When La2Au4AlGe3 (P-4m2, #115) is calculated with r2SCAN, the Im ε_inter at ħω = 0.5 eV is 56, the Im ε_inter at ħω = 0.75 eV is 34, the Im ε_inter at ħω = 1 eV is 24, the Im ε_inter at ħω = 1.25 eV is 18, the Im ε_inter at ħω = 1.5 eV is 16 and the Im ε_inter at ħω = 2 eV is 20.
We ran r2SCAN on Hf2ZrNi4Sb4 (I-42m, #121) and found that its splitting of the top two valence bands is 0.00 eV.
When SrCaAsCl (R3m, #160) is calculated with r2SCAN+rVV10, the volume per atom is 28 Å^3/atom.
We ran r2SCAN on the 119Sn Mössbauer spectrum of Mg3Ga3Sn (Cmmm, #65) and found that its Sn Mössbauer shift δ (w.r.t. CaSnO3 or SnO2) is 2.16 mm/s, its Sn quadrupole splitting is 0.55 mm/s, its EFG tensor eigenvalue Vzz for Sn is -6.63 ×10²¹ V/m² and its Sn quadrupolar asymmetry parameter ηQ is 0.24.